Task: estimate the r²SCAN+SOC result for LuNiB4 (Pbam) (r2SCAN structure, axes c < a < b).
Answer: ⟨v_F⟩ 3.96 ×10⁵ m/s

Task: estimate the LAK result for Hg3Tl (Pm-3m) (r2SCAN structure).
Answer: ⟨v_F⟩ 12.6 ×10⁵ m/s

Task: estimate the r²SCAN+SOC result for D0a NbNi3 (r2SCAN-optimized geometry with lattice parameters a < c < b).
Answer: ⟨v_F⟩ 3.29 ×10⁵ m/s

Q: What does r²SCAN give for Cr3Si-type Mo3Si (at the r2SCAN equilibrium geometry)?
A: The ⟨v_F⟩ is 6.69 ×10⁵ m/s.

Task: estimate the HSE06 result for MgCo6Ge6 (P6/mmm) (at the r2SCAN equilibrium geometry).
Answer: ⟨v_F⟩ 7.19 ×10⁵ m/s

Q: What does HSE06 give for LuB12 (Fm-3m) (at the r2SCAN equilibrium geometry)?
A: The ⟨v_F⟩ is 12.3 ×10⁵ m/s.

Q: What does PBEsol give for SrAg2Ge2 (I4/mmm) (at the r2SCAN equilibrium geometry)?
A: The ⟨v_F⟩ is 8.85 ×10⁵ m/s.

Task: estimate the PBEsol result for CaAu4Cd2 (I4/mmm) (r2SCAN structure).
Answer: ⟨v_F⟩ 9.59 ×10⁵ m/s

Q: What does r²SCAN give for Zr5Pt3 (P6_3/mcm) (at the r2SCAN equilibrium geometry)?
A: The ⟨v_F⟩ is 2.57 ×10⁵ m/s.

Q: What does r²SCAN+SOC give for Hf3Ni2Si3 (Cmcm) (relaxed using the r2SCAN functional, a the shortest axis and c the longest)?
A: The ⟨v_F⟩ is 4.06 ×10⁵ m/s.

Task: estimate the r²SCAN+SOC result for LaPt2B2C (I4/mmm) (r2SCAN structure).
Answer: ⟨v_F⟩ 5.76 ×10⁵ m/s

Q: What does r²SCAN+SOC give for ZrOsSi (Pnma) (r2SCAN structure, axes b < a < c) (remark: it has a gap, or nearly one, in some functional, so may be no metal)?
A: The ⟨v_F⟩ is 2.51 ×10⁵ m/s.

Q: What does r²SCAN+SOC give for ZrIrSi (Pnma) (r2SCAN-optimized geometry with lattice parameters b < a < c)?
A: The ⟨v_F⟩ is 3.00 ×10⁵ m/s.

Task: estimate the PBEsol result for Nb2OsB2 (P4/mnc) (r2SCAN structure).
Answer: ⟨v_F⟩ 3.08 ×10⁵ m/s

Q: What does LAK give for Ti3SiC2 (P63/mmc) (r2SCAN structure)?
A: The ⟨v_F⟩ is 5.80 ×10⁵ m/s.

Q: What does r²SCAN+SOC give for Zr2Al3 (Fdd2) (r2SCAN-relaxed structure, c < a < b)?
A: The ⟨v_F⟩ is 4.07 ×10⁵ m/s.

Task: estimate the r²SCAN result for LaRuSi3 (I4mm) (at the r2SCAN equilibrium geometry).
Answer: ⟨v_F⟩ 6.33 ×10⁵ m/s

Q: What does HSE06 give for Zr3As2 (Pnma) (r2SCAN-optimized geometry with lattice parameters b < c < a)?
A: The ⟨v_F⟩ is 3.33 ×10⁵ m/s.

Q: What does HSE06 give for Cu2ZrIn (Fm-3m) (r2SCAN structure)?
A: The ⟨v_F⟩ is 8.37 ×10⁵ m/s.

Task: estimate the r²SCAN+SOC result for YIrSn (Pnma) (r2SCAN-optimized geometry with lattice parameters b < a < c).
Answer: ⟨v_F⟩ 5.02 ×10⁵ m/s

Task: estimate the PBEsol result for PbNb3S6 (P6_3/mcm) (at the r2SCAN equilibrium geometry).
Answer: ⟨v_F⟩ 3.57 ×10⁵ m/s

Q: What does PBEsol give for TaCoSi (Pnma) (r2SCAN-optimized geometry with lattice parameters b < a < c)?
A: The ⟨v_F⟩ is 2.25 ×10⁵ m/s.

Task: estimate the HSE06 result for ZrCu2P2 (P-3m1) (at the r2SCAN equilibrium geometry).
Answer: ⟨v_F⟩ 7.31 ×10⁵ m/s

Q: What does r²SCAN+SOC give for CsCl-type HfRu (at the r2SCAN equilibrium geometry)?
A: The ⟨v_F⟩ is 8.02 ×10⁵ m/s.